Computed values

With r2SCAN, we obtain for Ba on Al's site in CuAu-ordered GaAlAs2 (P-4m2) (an ordered alloy) (remark: this charge state isn't settled) a net atomic charge of Ba from Bader analysis, defect charge state +1 of 1.29 e.
Calculations on Ba_Sn in inverse spinel Zn2SnO4 (P4122, tetragonal) with r2SCAN (remark: this charge state isn't settled) yield a net atomic charge of Ba from Bader analysis, defect charge state +4 of 1.60 e.